Computed values

When a 2D form of In₆TeSSe₄ (uniaxially strained in-plane by +3.2%, normal to a shortest lattice vector) is calculated with GGA-PBEsol, the theoretical direct band gap is 1.293 eV.
When Ni₂CoB₃ [No. 12] is calculated with MACE-MPA-0 (machine-learned potential), the G_VRH is 111.9 GPa, the Young's modulus E in the Hill approximation is 293.2 GPa and the energy relative to the Amm2 ordering is -3.286 meV per atom.